Simulation summary

Task: estimate the r2SCAN+rVV10 result for stannous oxide in Pca2₁, orthorhombic (uniaxial strain ∥ [100]: -1.5%).
Answer: electron band mass 0.46 m_e

Q: What does SCAN give for HfNbS4 in P-3m1 (+0.8% uniaxial strain along [1-100])?
A: The DOS within ~0.4 eV of E_F is 0.354 states/eV per atom.

Task: estimate the rev-vdW-DF2 result for CrAs₂Se₆ in R3, rhombohedral (+2.4% isotropic strain within the (0001) plane).
Answer: magnetic moment 0.22 μB per atom

Q: What does MACE-MPA-0 (machine-learned potential) give for beryllium peroxide in Pa3̄, cubic?
A: The minimum optical phonon frequency ω_min at the Γ point (imaginary modes negative) is -110.6 cm⁻¹.